Crystal & Case & Theory & Remark & 0 K dissociation energy [eV] \\
\hline
gas-phase dissociation InH(OiPr)⁻ → In(OiPr) + H⁻ & - & ωB97M-V//ωB97X-D3(BJ) & not checked against measurements & 2.03 \\
gas-phase dissociation SnF4(PH3)⁺ (in loosely held pieces) → SnF4⁺ + PH3 & - & ωB97M-V//ωB97X-D3(BJ) & not checked against measurements & 4.59 \\
gas-phase dissociation SbH2(OEt)⁻ → SbH(OEt)⁻ + H & - & ωB97M-V//ωB97X-D3(BJ) & not checked against measurements & 1.53 \\
gas-phase dissociation HfF(NMe2)3⁺ → HfF(NMe2)2⁺ + NMe2 & - & ωB97M-V//ωB97X-D3(BJ) & not checked against measurements & 2.74 \\
RuCl2(CO)4⁺ → Cl⁺ + RuCl(CO)4 in the gas phase & - & ωB97M-V//ωB97X-D3(BJ) & not checked against measurements & 7.02 \\
the gas-phase dissociation HfCpMe2⁻ → HfMe2 + Cp⁻ & - & ωB97M-V//ωB97X-D3(BJ) & not checked against measurements; the spin-orbit correction may lower a closed shell slightly too much & 2.90 \\
gas-phase dissociation Rh(iPr-amd)(CO)2⁺ → Rh(CO)2⁺ + iPr-amd & iPr-amd: N,N'-diisopropylacetamidinato & ωB97M-V//ωB97X-D3(BJ) & not checked against measurements; a ground state's spin is unsure & 4.58 \\
gas-phase reaction AlH2(OH)⁻ → AlH2 + OH⁻ & - & ωB97M-V//ωB97X-D3(BJ) & not checked against measurements; the ion is at best metastable & 3.83 \\
the gas-phase dissociation Ni(iPr-amd)⁻ (rearranged) → Ni + iPr-amd⁻ & iPr-amd: N,N'-diisopropylacetamidinato & ωB97M-V//ωB97X-D3(BJ) & not checked against measurements; spin-contaminated; lacks the spin-orbit correction & 1.86 \\
the gas-phase dissociation Co(MeCp)(CO)2⁻ → Co(CO)2⁻ + MeCp & - & ωB97M-V//ωB97X-D3(BJ) & not checked against measurements; the double hybrid and the other functionals disagree; spin-contaminated; a ground state's spin is unsure & 3.12 \\
the gas-phase dissociation Mo(iPrCp)2⁺ → Mo(iPrCp) + iPrCp⁺ (rearranged) & - & ωB97M-V//ωB97X-D3(BJ) & not checked against measurements & 7.02 \\
gas-phase fragmentation [FeI2(CO)]⁺ (rearranged structure) → I⁺ + FeI(CO) & - & ωB97M-V//ωB97X-D3(BJ) & not checked against measurements; includes a large, rough spin-orbit shift; spin-contaminated & 3.61 \\